Computed values

| Crystal | Space group | System | Theory | Remark | Result |
|---|---|---|---|---|---|
| 3C-SiC | - | carbon antisite on the silicon site neighboring phosphorus substituting for silicon | HSE06 | - | binding energy (positive if they attract) (Fermi level at the valence band's top) 0.00 eV; binding energy (positive if they attract) (Fermi level at mid-gap) 0.00 eV; binding energy (positive if they attract) (Fermi level at the conduction band's bottom) 0.00 eV; binding energy (positive if they attract) (between neutral defects) 0.00 eV |
| monoclinic Ga2O3 | - | germanium substituting for gallium neighboring silicon substituting for gallium | r2SCAN | - | binding energy (positive if they attract) (Ge_Ga(+1) + Si_Ga(+1) → Ge_Ga–Si_Ga(+2)) -0.35 eV |
| Cu2O | Pn-3m, no. 224 | copper vacancy defect neighboring a copper vacancy defect | HSE06 | the host may rearrange around v_Cu–v_Cu(-1); the host may rearrange around v_Cu(0) | binding energy (positive if they attract) (v_Cu(-1) + v_Cu(0) → v_Cu–v_Cu(-1)) 0.30 eV |
| alpha-Al2O3 | - | hafnium substituting for aluminum neighboring magnesium substituting for aluminum | PBE0 | - | binding energy (positive if they attract) (Hf_Al(+1) + Mg_Al(0) → Hf_Al–Mg_Al(+1)) 0.25 eV; binding energy (positive if they attract) (Hf_Al(+1) + Mg_Al(-1) → Hf_Al–Mg_Al(0)) 0.57 eV; binding energy (positive if they attract) (Hf_Al(0) + Mg_Al(-1) → Hf_Al–Mg_Al(-1)) 0.13 eV; binding energy (positive if they attract) (Hf_Al(-1) + Mg_Al(-1) → Hf_Al–Mg_Al(-2)) -0.15 eV |